DFT results

| Crystal | Space group | Case | Method | Remark | Result |
|---|---|---|---|---|---|
| adsorbate-free Cu(111) | - | Br atom (bonded to Zr, and to Cu of the surface; one of 2 alike) of intact adsorbed ZrBr4, at a coverage of 1.14/nm² | RPBE ΔSCF on r²SCAN+rVV10 geometries | its lab check passed, but had no case like this | binding energy E_b of the bromine 3d5/2 level with respect to the Fermi energy after calibration to one experimental line 68.99 eV |
| low-density amorphous InGaZnO₄ (5.53 g/cm³) | - | O atom (bonded to 1 Ga and 2 Zn at 1.81 to 1.95 Å), pristine, quenched model 3 | r²SCAN with semicore states | such values missed their lab check; a learned potential made the glass | ¹⁷O QCC (C_Q) 5.06 MHz |
| gas-phase ion-pair formation e⁻ + 4-NCC6H4NH2 → C7H4N⁺ (SMILES N#Cc1cc[c]cc1) + NH2⁻ + e⁻ | - | parent molecule: 4-aminobenzonitrile | CCSD(T)//ωB97X-D3(BJ) | not checked against measurements | E_th (thermochemical, 0 K) 12.65 eV |
| bare W(110) | - | reaction Ru(tmm)(CO)3 → C7H5O3Ru* + H* (by C-H scission; Ru(tmm)(CO)3 = tricarbonyl(trimethylenemethane)ruthenium) at a full inhibitor layer of butanethiol (bound by BuSH → C4H9* + S* + ½ H2; 2.7 per nm²), less one molecule per cell,, 1.48 nm² cell | r²SCAN+rVV10 | other bonds change too; the inhibitors move aside, over an unknown barrier | net Bader charge of the reacting C atom at the TS -0.64 e; net Bader charge of the reacting H atom at the TS -0.22 e |
| single Co adatom on a 1-ML pseudomorphic Mo overlayer on Ru(0001) | - | - | r²SCAN+rVV10 | functionals disagree on its spin; the added element's arrangement is assumed | minimum adatom–Mo distance at the TS of the lowest-barrier hop 2.50 Å; elevation above the unadsorbed surface's outermost atom at the activated state of the easiest hop 1.92 Å; Bader charge at the transition state of the lowest-barrier hop -0.11 e; magnitude of the Hirshfeld atomic spin population N↑ − N↓ of the adatom at the easiest hop's saddle point 2.19 Bohr magnetons |
| perovskite SrTiO3 with 1 Ba for Sr in 4 formula units | - | (001) film clamped to the lattice of SrVO3, space group Cmm2 | r²SCAN+rVV10 | not checked against measurements; for one orientation of the dopants | O-projected weight of the valence band edge 0.98; fractional contribution of titanium to the conduction band edge 0.95 |
| CCHCHCHCHC(ads) → CCHCHCHCC(ads) + H(ads) on Ir(111) at an O precoverage of 5.8 nm⁻² | - | slab area 1.03 × 10⁻¹⁴ cm² per cell | r²SCAN+rVV10//rev-vdW-DF2 | not checked against measurements | reaction energy at infinite separation of the adsorbed species 0.24 eV |
| rock-salt MgO | - | Hf_Mg, minimum-energy configuration at every charge state | HSE | the supercell may bias an open shell's anisotropy; not checked against measurements | lowest principal value of the defect elastic dipole, q = +1, Fermi energy at the valence-band maximum (expansion positive) 6.9 eV; elastic dipole P_mid (intermediate eigenvalue, positive for outward expansion of the crystal), charge +1, E_F = VBM 9.9 eV; P_1 in the +1 charge state for E_F = E_v (elastic dipole principal values ordered P_1 ≥ P_2 ≥ P_3, positive for dilatation of the crystal) 9.9 eV |
| rock salt ZnO with Ca on 50% of the cation sites | - | stress-free, one quasi-random Zn24Ca24O48 cell | HSE06 on r²SCAN+rVV10 geometries | this method missed its lab check | computed energy band gap (counting any defect levels) 3.79 eV |
| NiAs-type PtBi | No. 194 | - | RPBE | not checked against measurements | ρ₀λ product along a (constant mean free path approximation) 9.17 ×10⁻¹⁶ Ω m²; ρ₀λ product along c (constant mean free path approximation) 12.9 ×10⁻¹⁶ Ω m²; (ρ₀λ)_avg, average over transport directions, constant mean free path 10.2 ×10⁻¹⁶ Ω m² |
| wurtzite ZnO | P63mc | Cu migration by the interstitial mechanism, path: the lowest for long-range travel within one plane, charge +1 | GGA-PBEsol | not checked against measurements | diffusion energy barrier 0.44 eV |
| wurtzite GaN | No. 186 | (Sc_Ga–Va_N) defect complex, M_tot = 0 μ_B at q = +1, M_tot = 1 μ_B at q = 0 | r²SCAN | such energies were too low in their lab check | vertical optical transition energy for electron ionization at q = 0 0.92 eV; vertical emission energy for radiative hole capture at charge state 0 1.44 eV |
| α-As₂Se₃ | - | Ga_As, 4e site, 3-fold Se coordination, ⟨d⟩ = 2.42 Å | r²SCAN+rVV10 with HSE06 band edges | a lower state may be missing; such peaks were too low in GaN | free-to-bound emission peak (radiative hole capture, initial q = -2) 1.07 eV |
| densified a-SiO₂ | - | one Ne atom, min.-energy site, 1 cell, d(center–nearest atom) = 2.63 Å in pristine glass, min. contact d(Ne···O) = 2.71 Å | PBE0-D3(BJ) on r²SCAN+rVV10 geometries | not checked against measurements; the glass is a bond-switching model | insertion energy (from the gas phase, negative when bound) 0.09 eV |
| system of two uncharged Sb atoms in free space | - | lowest state found, referenced to the free atoms | scalar-relativistic PBE0 | not checked against measurements | interatomic potential energy U(r) at r = 2.4 Å -2.678 eV |
| amorphous 5:1:6 indium-gallium-zinc oxide | - | In atom (bonded to 6 O; 3.46 Å from the defect) at interstitial H (charge -1; as H on metal; nearest metals In at 1.9 Å, In at 1.9 Å, In at 2.8 Å, Zn at 3.0 Å and Zn at 3.2 Å) | LAK on r²SCAN geometries | such values missed their lab check, which had only other elements; a learned potential made the glass; usually not the lowest form at this charge | ¹¹⁵In quadrupolar coupling constant C_Q 317 MHz |
| clean TiN(100) | - | reaction [C4H10O3P]* + Ru(PhEt)(Et-chd) → [C4H10O3P]Ru(PhEt)* + Et-chd (Ru(PhEt)(Et-chd) = (1-ethyl-1,4-cyclohexadiene)(ethylbenzene)ruthenium) at a full inhibitor layer of butylphosphonic acid (bound by BuPO3H2 → PC4H10O3* + ½ H2; 5.6 per nm²), 1.78 nm² of surface per supercell | optB88-vdW//r²SCAN+rVV10 | not checked against measurements; from a constrained structure, not a true saddle; its electronic state is in doubt | transition-state energy relative to the adsorbed state 8.95 eV |
| two-atom system of uncharged Se and Hf in free space | - | energies in the center-of-mass system, classical scattering by the repulsive branch of the lowest state identified | scalar-relativistic Hartree-Fock | not checked against measurements | diffusion cross section at 100 eV 4.88 Å²; diffusion cross section at 300 eV 3.07 Å²; diffusion cross section at 1000 eV 1.71 Å²; diffusion cross section at 3000 eV 0.955 Å² |
| diamond cubic Si | - | (Te_Si–Fᵢ) defect complex, charge +1, C3v symmetry, local vibrational mode: the only one, mainly a stretch of Si-F | HSE06 at r²SCAN's lattice | - | harmonic wavenumber for a supercell of 64 lattice sites with single-k-point sampling 611 cm-1 |
| gaseous Cu(iPr-amd) | - | name: (N,N'-diisopropylacetamidinato)copper | ωB97M-V//ωB97X-D3(BJ) | not checked against measurements | adiabatic electron affinity including structural rearrangement of the anion 0.80 eV |
| gas-phase dissociative electron attachment e⁻ + Rh(PMe3) → Rh⁻ + PMe3 | - | - | r²SCAN-D4//ωB97X-D3(BJ) | not checked against measurements; an atom's spin-orbit lowering may be too small | E_th (thermochemical, 0 K) 1.27 eV |
| NiSi₂ | No. 225 | freestanding 1.26 nm thick membrane with (100) surface orientation, made, 9 atomic planes thick, silicon outermost on each side | r²SCAN | - | relaxed interlayer distance between layers 1 and 2 from the top 1.489 Å; relaxed interlayer distance between layers 2 and 3 from the top 1.244 Å; relaxed interlayer distance between layers 3 and 4 from the top 1.342 Å |
| 180° ferroelectric domain wall lying in the (112̄0) plane of wurtzite Al₀.₀₈₃Ga₀.₉₁₇N | - | armchair IDB, one randomly generated alloy supercell, N = 240 sites | HSE06 on r²SCAN+rVV10 geometries | not checked against measurements | γ_DW 370 mJ/m²; average barrier to domain-wall displacement by one step with the wall constrained to stay planar 327 mJ/m² |
| a free-standing (011) film of 8 cation layers cut from polar orthorhombic (Pca21) ZrO2 | - | polar axis c, with 1 × (3 O replaced by 2 N) on each face per 38 Å² cell | r²SCAN+rVV10 | not checked against measurements; includes the effect of the field from its faces' net charge; it may have no barrier to the lower form; only metastable | half the slab's total excess 2D stress along the 5.27 Å lattice vector (tensile positive) -0.95 N/m; excess stress per surface transverse to the 5.27 Å cell edge (positive values tensile) 3.79 N/m; absolute excess shear stress per surface along the 5.27 Å lattice vector 0.48 N/m |